Simulation summary

Ag0.125Cu0.875AlTe2 (I-42d, no. 122), statistically disordered mixed crystal; r²SCAN+rVV10; average copper–tellurium nearest-neighbour (NN) separation: 2.57 Å; average silver–tellurium nearest-neighbour (NN) separation: 2.73 Å
weberite-type Ca2Sb2O7, point defect Ca(Sb), site 4d at 0.25 0.25 0.75; r²SCAN with HSE06 band edges (remark: further charges may be stable); N_unpaired (q = -1): 0.00; N_unpaired (q = -2): 1; N_unpaired (q = -3): 0.00